DFT results

r²SCAN predicts that the 12.7°/[110] asymmetric tilt boundary joining the (-6 6 7) plane of one grain to the (-7 7 5) plane of the other in CsCl-type NiAl (remark: not checked against measurements) has a grain boundary energy of 1.15 J/m².